DFT results

LDA gives PbAl$_2$ZrO$_6$ (P$\bar{3}$m1) a calculated energy gap of 0.7 eV.

OFR2 predicts that ZrV$_3$Ru$_4$ (P4/mmm) has a total magnetic moment per atom of 0.3 μB/atom.

PBEsol gives LiBiTi2O6 (P4mm) (remark: doubtful: two programs disagree under PBEsol) a low-frequency dielectric constant of 47.

HSE06 gives Sr$_4$Sb$_2$O (I4mm) (remark: doubtful: it includes the strain energy of another functional's geometry) a ΔE$_f$ of -1.7 eV per atom.

SG4 predicts that Zr2In (I4/mmm) has a frequency of the lowest Γ-point optical mode (negative values denote imaginary frequencies) of 109.0 1/cm.

r²SCAN+D3(BJ) gives ZrSnPtS6 (P3m1) (+2.25% shear strain between [1-100] and [0001]) (remark: without LO-TO splitting) a highest Γ-point phonon frequency of 368 1/cm.

r2SCAN gives LaIn$_2$Al$_2$ (I4/mmm) a mean atomic volume of 24 Å³ per atom.

GW (G0W0 from HSE06) gives CsNaPH (P3m1) (at 3 GPa) a calculated energy gap of 3.1 eV.

PET-OMat-S (machine-learned potential) gives Ti$_3$Ru$_3$BP$_2$ (P$\bar{6}$2m) a bulk modulus K of 205 GPa.

LAK gives MoRu (P4/nmm) a mean atomic volume of 16 Å³ per atom.

HSE06 predicts that HfRhPdZn (I$\bar{4}$m2) has an elastic stiffness c13 of 152.5 GPa, an elastic stiffness c33 of 247.8 GPa, an elastic stiffness c44 of 88.25 GPa, a VRH Poisson's ratio of 0.330, a longitudinal sound speed in the polycrystalline material of 4.709 km/s and a polycrystalline shear wave velocity of 2.371 km/s.

r2SCAN predicts that Hf$_2$TiGeC$_4$ (P3m1) has a calculated direct gap E$_g$,dir of 1.373 eV.

LDA predicts that KAgF2 (R-3m) (remark: doubtful: it includes the strain energy of another functional's geometry) has a ΔE$_f$ of -1.9 eV per atom.

r2SCAN gives In$_2$Te (Cmcm) (+2% equibiaxial strain in (100), other strain components zero) a density of states within about 0.2 eV of the Fermi energy of 0.354 states/eV per atom, a strain energy E$_s$ of 4.925 meV per atom and a mean in-plane normal stress in the tension-positive convention of 1.177 GPa.

r²SCAN+SOC predicts that In$_2$PtAg (P4/mmm) has a ΔE$_f$ of -0.2 eV per atom.

HSE06 gives Rb$_2$Pt (Fm$\bar{3}$m) (constrained to the Cs$_2$Pt lattice) a calculated energy gap of 2.2 eV.

HSE03 gives MoNiAl$_2$ (Fm$\bar{3}$m) (+1% (001) biaxial strain) a calculated energy gap of 0.0 eV.

HSE06 gives CaZnO2 (P4/mmm) (remark: without LO-TO splitting) a highest Γ-point phonon frequency of 569 1/cm.

BEEF-vdW predicts that HgHfPd (P4/nmm) (on the lattice of MgHfPd) has a density of states within about 0.2 eV of the Fermi energy of 0.520 states/eV per atom.

PBEsol predicts that In4SnGeS2 (I-4) has a polycrystalline shear wave velocity of 1.881 km/s and a Debye characteristic temperature from elastic data of 204.3 K.

r2SCAN gives Ga$_4$Cd (C2/m) (remark: doubtful: it relaxed to a cell whose proportions differ from the given one's by over 8%) a calculated energy gap of 0.0 eV.

r2SCAN gives NaLiTa$_2$S$_4$ (P$\bar{3}$m1) (-0.5% (0001) biaxial strain) (remark: without LO-TO splitting) a highest Γ-point phonon frequency of 433 1/cm.

optB88-vdW gives HfZrSe10 (Amm2) a mean atomic volume of 27 Å³ per atom.

r2SCAN gives Rb$_2$AcYTe$_2$S$_2$ (P2/m) a mean bond length at the Te site for 6-fold coordination of 3.324 angstrom and a mean bond length at the S site for 6-fold coordination of 3.361 angstrom.